DFT results

| formula | case | functional | work function [eV] |
|---|---|---|---|
| tantalum disulfide | 2D sheet, parallel bilayer, S-on-S stacking | PBE+rVV10L | 5.96 |